Simulation summary

Compound  Symmetry  Theory  Shear elastic modulus [GPa]  Young's modulus E [GPa]  lab value
orthorhombic AgCdAsO4  Fdd2  r2SCAN meta-GGA  25  70  -
Sr2CuIn3  P3m1  r2SCAN+rVV10  25  62  -
tetragonal KAuO  I4/mmm  r2SCAN+rVV10  17  44  -
α-sodium vanadium trioxide  -  r2SCAN meta-GGA  21  52  -
tetragonal HfTa2N  P4/nmm  DFT (PBEsol)  82  220  -
rhombohedral NiGe(BO3)2  R-3  r2SCAN meta-GGA  112  282  -
cubic GdPt3  Pm-3m  r2SCAN meta-GGA  71  189  -
Li7VAs4  P42/nmc  r2SCAN meta-GGA  30  72  -
orthorhombic AgCd2InS4  Pmn21  r2SCAN+rVV10  15  41  -
rhombohedral HoZrN2  R-3m  r2SCAN meta-GGA  162  391  -
trigonal TaFe4Ir  P3m1  r2SCAN meta-GGA  81  214  -
cobalt blue (CoAl2O4)  -  r2SCAN meta-GGA  99  256  Young's modulus = 285 GPa (ceramic, 298 K, extrapolated to zero porosity)
orthorhombic trinickel boride  Pnma  r2SCAN meta-GGA  90  241  -
orthorhombic Ba3Pd2As3  Cmcm  r2SCAN+rVV10  28  72  -
trigonal K2Ca2Si2O7  P-31m  r2SCAN+rVV10  55  140  -
cubic Ti7SiN8  Fm-3m  r2SCAN meta-GGA  179  445  -
hexagonal ThAl2  P6/mmm  r2SCAN meta-GGA  64  156  -
Cu2ZnIn2S5  I-42d  r2SCAN+rVV10  28  75  -
cubic Ta2MoIr  Fm-3m  r2SCAN meta-GGA  122  319  -
Cs2CaBr4  I4/mmm  r2SCAN meta-GGA  7  19  -
tetragonal La4In2N  I4/mmm  r2SCAN+rVV10  19  52  -
rock-salt tin antimonide  Fm-3m  r2SCAN+rVV10  33  83  -
cubic MgTi16Fe15  Fm-3m  r2SCAN meta-GGA  108  274  -
orthorhombic GeSiO4  Cmmm  r2SCAN meta-GGA  183  452  -